crystal & symmetry & case & theory & remark & result \\
\hline
NbWS3Se & Cm & - & PBE+D3(BJ) & - & N(E) within ~0.2 eV of EF 0.449 states/eV per atom \\
rock-salt LaSe & - & (110) facet, 6.4 Å film & DFT-PBEsol & - & N(E) within ~0.2 eV of EF 0.550 states/eV per atom \\
SrRh2Ge2 & I4/mmm & - & DFT-PBE & - & N(E) within ~0.2 eV of EF 0.324 states/eV per atom \\
tetragonal LaIr2Si2 & P4/nmm & - & DFT (LDA) & - & N(E) within ~0.2 eV of EF 0.602 states/eV per atom \\
hexagonal ScP & P6_3/mmc & (11-20) facet, 9.2 Å film & DFT-PBE & - & N(E) within ~0.2 eV of EF 0.283 states/eV per atom \\
monoclinic ZrTiSe4 & P2/m & isolated sheet, 2 layers & DFT (LDA) & doubtful & N(E) within ~0.2 eV of EF 0.170 states/eV per atom \\
α-Bi2Pd & C2/m & (110) facet, 8.2 Å film & DFT-PBE & - & N(E) within ~0.2 eV of EF 0.487 states/eV per atom \\
4Hc-TaSe2 & P6_3mc & isolated sheet, 4 layers & PBE+D3(BJ) & - & N(E) within ~0.2 eV of EF 0.772 states/eV per atom \\
Cd & - & thin (001)-oriented layer, about 11 Å thick, with Zn for the outermost Cd & DFT-PBE & - & N(E) within ~0.2 eV of EF 0.454 states/eV per atom \\
CaF2-type NiSi2 & - & (111) facet, 9.4 Å film & DFT (LDA) & - & N(E) within ~0.2 eV of EF 0.357 states/eV per atom \\
tetragonal LiCu3 & I4/mmm & - & WC & - & N(E) within ~0.2 eV of EF 0.310 states/eV per atom; mean Fermi velocity ⟨vF⟩ 8.771 10⁵ m/s \\
Heusler NbRu2Al & - & (110) facet, 4.3 Å film & DFT (r2SCAN) & - & N(E) within ~0.2 eV of EF 0.746 states/eV per atom \\
ZrGa2-type TiAl2 & - & (010) facet, 12.2 Å film & DFT-PBEsol & - & N(E) within ~0.2 eV of EF 0.485 states/eV per atom \\
ZrN & - & (10-10) film, about 8 Å thick, with Ti for the outermost Zr & DFT (r2SCAN) & - & N(E) within ~0.2 eV of EF 0.324 states/eV per atom \\
monoclinic Ni2GeSi & P2_1/m & (010) facet, 5.1 Å film & DFT-PBE & - & N(E) within ~0.2 eV of EF 0.507 states/eV per atom \\
orthorhombic Ta2CSe & Imm2 & (010) facet, 9.7 Å film & DFT (r2SCAN) & - & N(E) within ~0.2 eV of EF 0.520 states/eV per atom \\
monoclinic RuRh & C2/m & (001) facet, 16.5 Å film & DFT (r2SCAN) & - & N(E) within ~0.2 eV of EF 1.217 states/eV per atom \\
AuGa & Pnma & (001) surface, 9.7 Å film & PBE+D4 & doubtful & N(E) within ~0.2 eV of EF 0.476 states/eV per atom \\
hexagonal VS2 & P6_3/mmc & isolated sheet, 1 layer & DFT (LDA) & - & N(E) within ~0.2 eV of EF 0.960 states/eV per atom; max. atomic spin moment ms 0.004 μ_B \\
orthorhombic HfTiN & Cmmm & (100) facet, 13.9 Å film & DFT (r2SCAN) & - & N(E) within ~0.2 eV of EF 0.518 states/eV per atom \\
rhombohedral Ge5Si2C3 & R3m & (11-20) facet, 3.5 Å film & DFT (r2SCAN) & - & N(E) within ~0.2 eV of EF 0.366 states/eV per atom \\
hexagonal ZnAg3 & P6_3/mmc & (0001) facet, 6.9 Å film & WC & doubtful & N(E) within ~0.2 eV of EF 0.287 states/eV per atom \\
hexagonal ReFe3 & P6_3/mmc & - & DFT-PBE & - & N(E) within ~0.2 eV of EF 1.002 states/eV per atom \\
rhombohedral TiTaC2 & R-3m & - & rev-vdW-DF2 & - & N(E) within ~0.2 eV of EF 0.298 states/eV per atom; mean Fermi velocity ⟨vF⟩ 6.745 10⁵ m/s \\
Pd2Si & P-62m & (10-10) surface, 16.7 Å film & DFT-PBEsol & - & N(E) within ~0.2 eV of EF 0.213 states/eV per atom \\
hexagonal Mo3Sn & P6_3/mmc & (0001) facet, 7.0 Å film & DFT-PBE & - & N(E) within ~0.2 eV of EF 0.631 states/eV per atom \\
trigonal LaY & P3m1 & - & vdW-DF2 & - & N(E) within ~0.2 eV of EF 1.539 states/eV per atom; mean Fermi velocity ⟨vF⟩ 2.306 10⁵ m/s \\
orthorhombic ZnBi & Pbca & (001) facet, 12.3 Å film & DFT (r2SCAN) & - & N(E) within ~0.2 eV of EF 0.151 states/eV per atom \\
tetragonal Si5C2Ge3 & I-4m2 & (100) facet, 5.4 Å film & optB88-vdW & - & N(E) within ~0.2 eV of EF 0.505 states/eV per atom \\
orthorhombic PdNiSi2 & Pmn2_1 & (100) facet, 8.5 Å film & DFT-PBE & - & N(E) within ~0.2 eV of EF 0.420 states/eV per atom \\
C49 TiSi2 & - & (001) facet, 5.3 Å film & DFT-PBE & - & N(E) within ~0.2 eV of EF 0.513 states/eV per atom \\
rhombohedral MgPdO2 & R-3m & (10-10) facet, 3.5 Å film & DFT (LDA) & - & N(E) within ~0.2 eV of EF 0.774 states/eV per atom \\